polar orthorhombic (Pca21) ZrO2 with Ce on 6.25% of the cation sites, (111) film at +3% biaxial strain, one quasi-random Zr30Ce2O64 cell by r²SCAN+rVV10 => volume/cation 35.55 Å3, average anion off-centering along the polar direction, relative to the fluorite sites 0.228 Å, mean biaxial stress (tension positive) 8.0 GPa
β-Si3N4, antisite silicon on the nitrogen sublattice, on the N site with 3 Si neighbours at a mean 1.73 Å, net spin 1 μB at charge +2 and 0 μB at charge +1 by DD-r²SCAN (remark: such barriers missed their lab check, and real ones can be far lower) => classical hole-capture energy barrier from the crossing of the configuration-coordinate curves, initial charge +1 0.00 eV, Marcus barrier for hole capture in charge state +1 0.00 eV
tellurium at the Σ5 (210)[001] symmetric tilt grain boundary in fcc copper, one solute atom per 0.86 nm² by RPBE (remark: only its sign in r2SCAN was checked against measurements) => effect of solute on work of separation, per solute atom, Rice-Wang (positive = cohesion-enhancing, negative = embrittling), without solute rearrangement to other surface sites -1.94 eV
alpha-Ga2O3, arsenic atom occupying an oxygen lattice site by HSE06 (remark: a charge may not be stable; an unsure finite-size correction; the carriers may be the host's own; the host's gap may be too narrow; not checked against measurements) => (7+/5+) CTL above the VBM 0.01 eV, (7+/5+) CTL below the CBM 4.63 eV
low quartz (SiO2), fluorine interstitial defect complexed with a hydrogen interstitial defect, in its lowest form at each charge by DD-r²SCAN (remark: the supercell may bias an open shell's anisotropy; not checked against measurements) => lowest eigenvalue of the elastic dipole tensor in charge state +1, with the Fermi level at the VBM (positive for lattice expansion) -4.0 eV, intermediate principal double-force moment of the defect (elastic dipole, positive = expansive), charge +1, Fermi level at the top of the valence band -0.9 eV, maximum eigenvalue of the elastic dipole tensor Pij for q = +1 and EF = E_VBM (positive = expansive) 11.9 eV
bare Pnma-NiSi(010) (shortest cell edge along b), surface Ni atom (bonded to 5 Si, and to Si of the adsorbate; 1.4 Å below the adsorbate-free surface's top heavy atom) beside reacted SiH2 (split into SiH (on Ni and Si) and H (on Ni)), coverage 0.89 per nm² by r²SCAN ΔSCF on r²SCAN+rVV10 geometries (remark: its lab check passed, but had no case like this; the thin slab distorts; the surface is metastable, as it has a lower form; its calibration, in a metal, may not carry over; other products may be lower) => binding energy of the Ni 2p3/2 photoemission line (zero at the Fermi level, calibrated using one measured line) 853.46 eV
amorphous ternary oxide containing indium and gallium in a mole ratio of 1 to 5, O atom (bonded to 2 In and 1 Ga; 1.73 Å from the defect) at interstitial H (charge +1; as a hydroxyl; nearest metals Ga at 2.3 Å, Ga at 2.4 Å, Ga at 2.5 Å, In at 3.1 Å and In at 3.2 Å) by HSE06 on r²SCAN geometries (remark: such values missed their lab check; a learned potential made the glass) => ¹⁷O C_Q -4.51 MHz
amorphous In-Ga-Zn oxide (In:Ga:Zn = 3:1:1), O atom (bonded to 3 In and 1 Ga; 3.42 Å from the defect) at an O vacancy holding one H (charge +1; as H on metal; the missing O was bonded to 2 In and 1 Ga; nearest metals Ga at 1.6 Å, In at 2.2 Å, In at 2.6 Å, In at 3.2 Å and In at 3.6 Å) by HSE06 on r²SCAN geometries (remark: such values missed their lab check; a learned potential made the glass) => ¹⁷O C_Q -1.75 MHz
perovskite SrHfO3 with 1 Y for Hf and 1 interstitial H in 8 formula units, lowest arrangement found, stress-free, space group P1, pseudocubic axes a ≤ b ≤ c by PBEsol (remark: not checked against measurements) => a 4.068 Å, b-axis lattice constant 4.092 Å, cell length c 4.131 Å, volume per formula unit 68.77 Å3, average M–X–M angle between connected octahedra 154.4 degrees, largest deviation of α, β or γ from 90° 0.5 degrees
amorphous InGaZnO_x (In/Ga/Zn molar ratio 4/1/1), Ga atom (neighbours O at 1.81, 1.82, 1.85 and 1.86 Å; nearest metal In at 3.02 Å; 2.65 Å from the defect) at interstitial H (charge +1; as a hydroxyl; nearest metals Zn at 2.5 Å, In at 2.6 Å, Ga at 2.6 Å, In at 2.7 Å and In at 3.0 Å) by HSE06 ΔSCF on r²SCAN geometries (remark: not checked against measurements; a learned potential made the glass; without the cell's charged background, about 0.2 eV higher per unit of positive charge) => Ga 2p core-level shift (CLS) from the mean Ga binding energy in the pristine film -0.52 eV
bare TiSi2 (C54) (001), reaction pyridine → C5H4N* + H* (by C-H scission), 1.57 nm² cell by r²SCAN+rVV10 (remark: other bonds change too; the slab has a lower form) => partial charge of the reacting C atom at the transition state from Bader analysis -0.21 e, partial charge of the reacting H atom at the transition state from Bader analysis -0.17 e
diamond cubic Si in Fd-3m, #227, indium–vacancy pair, charge -1, spin 1, about D3d symmetry, nucleus: Si with 4 Si at 2.35 to 2.36 Å, 3.91 Å from the atom with the most spin, mean of 12 alike by HSE06 => Voronoi atomic spin population ρ 0.018 electrons, spin-up minus spin-down s occupation in the atom's PAW sphere 0.001 electrons, PAW-sphere p spin population of the atom 0.008 electrons, d-orbital spin population in the atom's PAW sphere 0.001 electrons
the gas-phase reaction HfCpCl3 + SiH(OSiH3)3 → Hf(Si(OSiH3)3)Cl3 + CpH, second reactant: a molecular model of a hydride; surface modeled: silica by transition-state theory with Eckart tunneling on ωB97M-V//ωB97X-D3(BJ) (remark: not checked against measurements; another of the model's groups binds in the highest saddle, which may lie too low) => decadic logarithm of the reaction rate constant in cm³ per molecule per second at 100 °C in the high-pressure limit -49.9, decadic logarithm of the reaction rate constant in cm³ per molecule per second at 200 °C in the high-pressure limit -42.9, decadic logarithm of the reaction rate constant in cm³ per molecule per second at 300 °C in the high-pressure limit -38.3, decadic logarithm of the reaction rate constant in cm³ per molecule per second at 400 °C in the high-pressure limit -35.0
the reaction CH3C(O)CHC(CH2)O* → CH3CCHC(CH2)O* + O* on Al/Co-terminated CoAl(110) by r²SCAN+rVV10//rev-vdW-DF2 (remark: not checked against measurements; the slab's lower magnetic state isn't used) => reaction energy with each species adsorbed separately -0.47 eV
NO⁻ formation from Mo(CO)(NO) by gas-phase DEA with loss of neutral Mo(CO) by PBE0-D3(BJ)//ωB97X-D3(BJ) (remark: not checked against measurements; a ground state's spin is unsure) => reaction threshold energy from thermochemistry at 0 K 2.69 eV
SiH2Cl2 adsorbed on Si-terminated NiSi2(111) by rev-vdW-DF2 => r(Cl–Si) within the adsorbate 2.06 Å, r(Si–H) within the adsorbate 1.48 Å
ruthenium film strained to the in-plane lattice constant of bare MgO(100) by r²SCAN+rVV10 (remark: this method missed its lab check on wetting) => differential formation energy per atom of monolayer 1, unstrained bulk metal reference (wetting if negative) 3.12 eV, incremental formation energy per atom of layer 2 vs. unstrained bulk metal -0.38 eV, incremental formation energy per atom of layer 3 vs. unstrained bulk metal 0.81 eV, difference in surface energy between the 1 ML-covered and clean substrate, film atoms referenced to the bulk metal 5.68 J m⁻², Eb per atom at 1 ML vs. free atoms (positive = bound) 3.55 eV
one H2 molecule on free-standing monolayer 1H-WS2 with one S vacancy in the upper face, dissociated and chemisorbed by r²SCAN+rVV10 (remark: one such state, which may not be the lowest) => total m_spin 0.00 μB
Rh in Fm-3m, #225, Pt solute–vacancy exchange jump into a neighboring Rh site, 2.69 Å jump with fractional vector 0, 0.5, 0.5 by LAK + a wind-force scattering model (remark: the same calculation in r2SCAN missed its lab check; the calculated sign isn't robust; its sign is often wrong in transition metals) => electron-wind coefficient K = Z*_wind ρ for current along the jump (negative for a push along the electron flow) -22 μΩ cm
3C-SiC (F-43m) with P on 0.926% of the C sites (4.5×10²⁰ cm⁻³), periodic array of neutral dopants, at the undoped r2SCAN lattice, no spin-orbit coupling by LAK on r²SCAN geometries (remark: not checked against measurements) => penetration of the Fermi level into the rigid conduction band of the undoped host filled with as many electrons 0.295 eV, rigid-band density of states at the Fermi level of the undoped host at the same electron concentration 2.4e+21 per eV per cm³
surface-hydroxylated m-HfO2(-111) (2.3 OH_t and 2.3 OH_br per nm²), N atom (in C4H12HfN2; bonded to 2 C and Hf, and to Hf of the surface) of the adsorbed product of the step O-H* + O-Hf(NMe2)3* → (O)2Hf(NMe2)2* + HNMe2 (earlier: Hf(NMe2)4 binds at O-H and loses NMe2 as HNMe2), coverage 0.76 per nm² by HSE06 ΔSCF on r²SCAN+rVV10 geometries (remark: its lab check passed, but had no case like this; the product may have lower forms) => N 1s core ionization energy (relative to the vacuum level of the surface with no adsorbate, calibrated using one experimental peak) 403.15 eV
PF3 adsorbed on Mo(110) precovered with 4.6 N per nm², 1.75 nm² cell by r²SCAN+rVV10//rev-vdW-DF2 (remark: the same calculation in rev-vdW-DF2 missed its lab check on clean surfaces; the search may have missed a lower arrangement of the layer) => E_ads (negative if bound) -1.93 eV
an isolated pair of neutral Li and O atoms, lowest electronic state found, positive if the O end is positive by scalar-relativistic r²SCAN => net electric dipole at a pair distance of 1.2 Å -4.09 D, net electric dipole at a pair distance of 1.3 Å -4.50 D
gas-phase dissociative ionization e⁻ + SiMe2Br2 → SiMeBr2⁺ + CH3 + 2 e⁻ by r²SCAN-D4//ωB97X-D3(BJ) (remark: not checked against measurements) => reaction threshold energy from thermochemistry at 0 K 10.80 eV